Calculated properties

Within MACE-MPA-0 (machine-learned potential), VCrIr3Fe3 [P-6m2] is found to have a shear modulus (Hill average) of 106.7 GPa, a Young's modulus (Hill average) of 267.9 GPa, an elastic constant C11 of 385.8 GPa, an elastic constant C12 of 127.9 GPa, an elastic constant C13 of 75.40 GPa and an elastic constant C33 of 328.0 GPa.
KTe [Pbam, orthorhombic] was studied in r2SCAN+D3(BJ) (remark: doubtful), where its static dielectric constant equals 12.0.
SrF<sub>2</sub> [Pnnm, orthorhombic] was studied in PBEsol, where its calculated smallest direct gap equals 6.323 eV.
RuPdAl2 [P4/mmm] was studied in LAK, where its density of states within about 0.4 eV of the Fermi level equals 0.218 states/eV per atom.
Within HSE06, AlB2-type BaGa<sub>2</sub> [P6/mmm, hexagonal] is found to have a density of states within about 0.2 eV of the Fermi level of 0.460 states/eV per atom and a mean Fermi velocity of 4.006 10⁵ m/s.
MgSc<sub>2</sub>SiO<sub>6</sub> [R-3, rhombohedral] was studied in PBEsol, where its elastic constant C33 equals 252.6 GPa, its elastic constant C44 equals 80.16 GPa, its Poisson's ratio (Hill average) equals 0.245, its longitudinal speed of sound in a polycrystal equals 8.269 km/s, its transverse speed of sound in a polycrystal equals 4.806 km/s and its elastic Debye temperature equals 740.8 K.
CaLa<sub>2</sub>InO [P4/mmm, tetragonal] was studied in r2SCAN, where its lattice constant a equals 5.084 Å, its lattice constant c equals 4.900 Å, its density equals 5.881 g/cm³, its mean distance to the nearest neighbour equals 2.703 Å and its mean distance from O to its 6 nearest neighbours equals 2.512 Å.
BaAl<sub>2</sub>Ge<sub>2</sub>O<sub>8</sub> [P-3, trigonal] was studied in HSE06 (remark: doubtful), where its hole mass (harmonic mean over directions) equals 6.518 m_e.